At the PBE0 level, CuAlTe2 (space group Pmm2) shows a calculated E_gap of 2.33 eV. Measurements on CuAlTe2 (chalcopyrite, I-42d) find a band gap of 2.06 eV (300 K).